Simulation summary

When perovskite SrTiO3:Ba (6 Ba_Sr per 8 f.u.) (single SQS realization, lattice and atoms fully relaxed at zero pressure, Cm, axes a_pc ≤ b_pc ≤ c_pc) is calculated with PBEsol on r2SCAN+rVV10 geometries (remark: not checked against measurements), the average a-axis dynamical effective charge of barium is 2.79 e, the average Ba Born charge Z* parallel to b is 2.78 e, the mean Z*_cc(Ba) is 2.78 e, the average a-axis dynamical effective charge of strontium is 2.57 e, the average Sr Born charge Z* parallel to b is 2.61 e and the mean Z*_cc(Sr) is 2.61 e. When Ruddlesden-Popper Ba3Hf2O7 (stress-free, space group I4/mmm, the ideal Ruddlesden-Popper cell's axes a ≤ b) is calculated with PBEsol on r2SCAN+rVV10 geometries (remark: not checked against measurements), the average a-axis dynamical effective charge of barium is 2.64 e, the average Ba Born charge Z* parallel to b is 2.64 e, the mean Z*_cc(Ba) is 2.90 e, the average a-axis dynamical effective charge of hafnium is 5.76 e, the average Hf Born charge Z* parallel to b is 5.76 e and the mean Z*_cc(Hf) is 5.38 e. We ran PBEsol on r2SCAN+rVV10 geometries on perovskite BaTiO3:Zr (7 Zr_Ti per 8 f.u.) (one SQS supercell relaxed to zero stress, P1 symmetry, pseudocubic a ≤ b ≤ c) (remark: not checked against measurements; its symmetry isn't settled) and found that its average a-axis dynamical effective charge of barium is 2.75 e, its average Ba Born charge Z* parallel to b is 2.75 e, its mean Z*_cc(Ba) is 2.75 e, its average a-axis dynamical effective charge of zirconium is 6.19 e, its average Zr Born charge Z* parallel to b is 6.19 e and its mean Z*_cc(Zr) is 6.20 e. When perovskite BaTiO3:Sn (2 Sn_Ti per 8 f.u.) (single SQS realization, lattice and atoms fully relaxed at zero pressure, Cm, axes a_pc ≤ b_pc ≤ c_pc) is calculated with PBEsol on r2SCAN+rVV10 geometries (remark: not checked against measurements), the average a-axis dynamical effective charge of barium is 2.78 e, the average Ba Born charge Z* parallel to b is 2.78 e, the mean Z*_cc(Ba) is 2.82 e, the average a-axis dynamical effective charge of tin is 5.16 e, the average Sn Born charge Z* parallel to b is 5.16 e and the mean Z*_cc(Sn) is 4.51 e. When Ruddlesden-Popper Sr3Ti2O7 with 4 Sr replaced by Ba per 2 formula units (lowest arrangement found, stress-free, space group Fmm2, the ideal Ruddlesden-Popper cell's axes a ≤ b) is calculated with PBEsol on r2SCAN+rVV10 geometries (remark: not checked against measurements), the average a-axis dynamical effective charge of barium is 2.71 e, the average Ba Born charge Z* parallel to b is 2.71 e, the mean Z*_cc(Ba) is 3.03 e, the average a-axis dynamical effective charge of strontium is 2.59 e, the average Sr Born charge Z* parallel to b is 2.59 e and the mean Z*_cc(Sr) is 2.24 e. We ran PBEsol on r2SCAN+rVV10 geometries on perovskite SrTiO3:Ba (1 Ba_Sr per 4 f.u.) ((001) film clamped to the lattice of SrMoO3, space group Pmm2, pseudocubic axes a ≤ b) (remark: not checked against measurements; for one orientation of the dopants) and found that its average a-axis dynamical effective charge of barium is 2.77 e, its average Ba Born charge Z* parallel to b is 2.77 e, its mean Z*_cc(Ba) is 2.71 e, its average a-axis dynamical effective charge of strontium is 2.59 e, its average Sr Born charge Z* parallel to b is 2.59 e and its mean Z*_cc(Sr) is 2.56 e. We ran PBEsol on r2SCAN+rVV10 geometries on RP Ba3Ti2O7 ((001) film at 0% biaxial strain, space group Fmm2, the ideal Ruddlesden-Popper cell's axes a ≤ b) (remark: not checked against measurements) and found that its average a-axis dynamical effective charge of barium is 2.73 e, its average Ba Born charge Z* parallel to b is 2.73 e, its mean Z*_cc(Ba) is 2.85 e, its average a-axis dynamical effective charge of titanium is 6.27 e, its average Ti Born charge Z* parallel to b is 6.27 e and its mean Z*_cc(Ti) is 5.56 e. When RP Ba4Hf3O10 (unstressed I4/mmm phase, ideal Ruddlesden-Popper setting with a ≤ b) is calculated with PBEsol on r2SCAN+rVV10 geometries (remark: not checked against measurements), the average a-axis dynamical effective charge of barium is 2.67 e, the average Ba Born charge Z* parallel to b is 2.67 e, the mean Z*_cc(Ba) is 2.87 e, the average a-axis dynamical effective charge of hafnium is 5.79 e, the average Hf Born charge Z* parallel to b is 5.79 e and the mean Z*_cc(Hf) is 5.52 e. We ran PBEsol on r2SCAN+rVV10 geometries on perovskite BaTiO3:Hf (5 Hf_Ti per 8 f.u.) (one quasi-random cell, stress-free, space group Amm2, pseudocubic axes a ≤ b ≤ c) (remark: not checked against measurements) and found that its average a-axis dynamical effective charge of barium is 2.75 e, its average Ba Born charge Z* parallel to b is 2.78 e, its mean Z*_cc(Ba) is 2.78 e, its average a-axis dynamical effective charge of titanium is 5.98 e, its average Ti Born charge Z* parallel to b is 5.51 e and its mean Z*_cc(Ti) is 5.51 e. We ran PBEsol on r2SCAN+rVV10 geometries on Ruddlesden-Popper Ba2TiO4 ((001) film at 0% biaxial strain, space group Fmm2, the ideal Ruddlesden-Popper cell's axes a ≤ b) (remark: not checked against measurements) and found that its average a-axis dynamical effective charge of barium is 2.69 e, its average Ba Born charge Z* parallel to b is 2.69 e, its mean Z*_cc(Ba) is 2.88 e, its average a-axis dynamical effective charge of titanium is 6.46 e, its average Ti Born charge Z* parallel to b is 6.46 e and its mean Z*_cc(Ti) is 4.94 e. When perovskite SrTiO3:Ba (1 Ba_Sr per 4 f.u.) ((110)-oriented Pm film, misfit strain u_m = +2%, pseudocubic lattice vectors ordered a ≤ b) is calculated with PBEsol on r2SCAN+rVV10 geometries (remark: not checked against measurements; for one orientation of the dopants), the average a-axis dynamical effective charge of barium is 2.75 e, the average Ba Born charge Z* parallel to b is 2.75 e, the mean Z*_cc(Ba) is 2.76 e, the average a-axis dynamical effective charge of strontium is 2.56 e, the average Sr Born charge Z* parallel to b is 2.56 e and the mean Z*_cc(Sr) is 2.60 e. When perovskite BaTiO3:Hf (7 Hf_Ti per 8 f.u.) (one quasi-random cell, stress-free, space group Pm-3m, pseudocubic axes a ≤ b ≤ c) is calculated with PBEsol on r2SCAN+rVV10 geometries (remark: not checked against measurements), the average a-axis dynamical effective charge of barium is 2.76 e, the average Ba Born charge Z* parallel to b is 2.76 e, the mean Z*_cc(Ba) is 2.76 e, the average a-axis dynamical effective charge of hafnium is 6.00 e, the average Hf Born charge Z* parallel to b is 6.00 e and the mean Z*_cc(Hf) is 6.00 e. We ran PBEsol on r2SCAN+rVV10 geometries on perovskite SrTiO3:Ba (3 Ba_Sr per 4 f.u.) (lowest arrangement found, (001) film at -3% biaxial strain, space group P4mm, pseudocubic axes a ≤ b) (remark: not checked against measurements; for one orientation of the dopants) and found that its average a-axis dynamical effective charge of barium is 2.76 e, its average Ba Born charge Z* parallel to b is 2.76 e, its mean Z*_cc(Ba) is 2.90 e, its average a-axis dynamical effective charge of strontium is 2.56 e, its average Sr Born charge Z* parallel to b is 2.56 e and its mean Z*_cc(Sr) is 2.71 e. When perovskite BaSnO3 ((110) film at -2% biaxial strain, space group Cmmm, pseudocubic axes a ≤ b) is calculated with PBEsol on r2SCAN+rVV10 geometries (remark: not checked against measurements; functionals give different space groups), the average a-axis dynamical effective charge of barium is 2.78 e, the average Ba Born charge Z* parallel to b is 2.79 e, the mean Z*_cc(Ba) is 2.80 e, the average a-axis dynamical effective charge of tin is 4.43 e, the average Sn Born charge Z* parallel to b is 4.42 e and the mean Z*_cc(Sn) is 4.38 e. We ran PBEsol on r2SCAN+rVV10 geometries on a perovskite BaTiO3 supercell of 8 formula units with 1 Ba vacancy and 1 O vacancy (most stable configuration found, fully relaxed, monoclinic Cm, pseudocubic a ≤ b ≤ c) (remark: not checked against measurements) and found that its average a-axis dynamical effective charge of barium is 2.66 e, its average Ba Born charge Z* parallel to b is 2.66 e, its mean Z*_cc(Ba) is 2.94 e, its average a-axis dynamical effective charge of titanium is 6.49 e, its average Ti Born charge Z* parallel to b is 6.49 e and its mean Z*_cc(Ti) is 5.06 e. When perovskite BaTiO3:Sn (1 Sn_Ti per 8 f.u.) (R3m, stress-free, axes a_pc ≤ b_pc ≤ c_pc) is calculated with PBEsol on r2SCAN+rVV10 geometries (remark: not checked against measurements), the average a-axis dynamical effective charge of barium is 2.80 e, the average Ba Born charge Z* parallel to b is 2.80 e, the mean Z*_cc(Ba) is 2.80 e, the average a-axis dynamical effective charge of titanium is 6.04 e, the average Ti Born charge Z* parallel to b is 6.04 e and the mean Z*_cc(Ti) is 6.04 e. When a rutile TiO2 supercell (16 formula units) with 1 Ba and 2 Ta substituting for Ti atoms (lowest-energy configuration found, relaxed to zero stress, space group P1, parent rutile axes with a ≤ b) is calculated with PBEsol on r2SCAN+rVV10 geometries (remark: not checked against measurements; the rutile cell is partly reconstructed; the rutile cell can't hold a distortion that may lower it), the average a-axis dynamical effective charge of barium is 2.85 e, the average Ba Born charge Z* parallel to b is 2.99 e, the mean Z*_cc(Ba) is 3.41 e, the average a-axis dynamical effective charge of oxygen is -2.86 e, the average O Born charge Z* parallel to b is -2.92 e and the mean Z*_cc(O) is -3.44 e. We ran PBEsol on r2SCAN+rVV10 geometries on perovskite SrTiO3 with 3 Ba for Sr in 4 formula units (lowest arrangement found, (001) film clamped to the lattice of SrVO3, space group P4mm, pseudocubic axes a ≤ b) (remark: not checked against measurements; functionals give different forms of the perovskite cell; for one orientation of the dopants) and found that its average a-axis dynamical effective charge of barium is 2.76 e, its average Ba Born charge Z* parallel to b is 2.76 e, its mean Z*_cc(Ba) is 2.94 e, its average a-axis dynamical effective charge of strontium is 2.55 e, its average Sr Born charge Z* parallel to b is 2.55 e and its mean Z*_cc(Sr) is 2.74 e. When perovskite BaTiO3 with 6 Sn for Ti in 8 formula units (one quasi-random cell, stress-free, space group P4mm, pseudocubic axes a ≤ b ≤ c) is calculated with PBEsol on r2SCAN+rVV10 geometries (remark: not checked against measurements), the average a-axis dynamical effective charge of barium is 2.77 e, the average Ba Born charge Z* parallel to b is 2.77 e, the mean Z*_cc(Ba) is 2.80 e, the average a-axis dynamical effective charge of tin is 4.64 e, the average Sn Born charge Z* parallel to b is 4.64 e and the mean Z*_cc(Sn) is 4.48 e. We ran PBEsol on r2SCAN+rVV10 geometries on RP Ba2SnO4 (unstressed I4/mmm phase, ideal Ruddlesden-Popper setting with a ≤ b) (remark: not checked against measurements) and found that its average a-axis dynamical effective charge of barium is 2.60 e, its average Ba Born charge Z* parallel to b is 2.60 e, its mean Z*_cc(Ba) is 2.94 e, its average a-axis dynamical effective charge of tin is 4.43 e, its average Sn Born charge Z* parallel to b is 4.43 e and its mean Z*_cc(Sn) is 3.58 e. We ran PBEsol on r2SCAN+rVV10 geometries on perovskite SrHfO3:Ba (2 Ba_Sr per 8 f.u.) (one quasirandom cell at its zero-stress lattice parameters, P21/m space group, pseudocubic axes ordered a ≤ b ≤ c) (remark: not checked against measurements) and found that its average a-axis dynamical effective charge of barium is 2.67 e, its average Ba Born charge Z* parallel to b is 2.74 e, its mean Z*_cc(Ba) is 2.62 e, its average a-axis dynamical effective charge of strontium is 2.49 e, its average Sr Born charge Z* parallel to b is 2.50 e and its mean Z*_cc(Sr) is 2.65 e. We ran PBEsol on r2SCAN+rVV10 geometries on perovskite BaTiO3:Hf (3 Hf_Ti per 8 f.u.) (single SQS realization, lattice and atoms fully relaxed at zero pressure, Cm, axes a_pc ≤ b_pc ≤ c_pc) (remark: not checked against measurements) and found that its average a-axis dynamical effective charge of barium is 2.76 e, its average Ba Born charge Z* parallel to b is 2.79 e, its mean Z*_cc(Ba) is 2.79 e, its average a-axis dynamical effective charge of hafnium is 6.54 e, its average Hf Born charge Z* parallel to b is 6.20 e and its mean Z*_cc(Hf) is 6.20 e. We ran PBEsol on r2SCAN+rVV10 geometries on perovskite-phase BaTiO3 (R3m, stress-free, axes a_pc ≤ b_pc ≤ c_pc) (remark: not checked against measurements) and found that its average a-axis dynamical effective charge of barium is 2.80 e, its average Ba Born charge Z* parallel to b is 2.80 e, its mean Z*_cc(Ba) is 2.80 e, its average a-axis dynamical effective charge of titanium is 6.19 e, its average Ti Born charge Z* parallel to b is 6.19 e and its mean Z*_cc(Ti) is 6.19 e.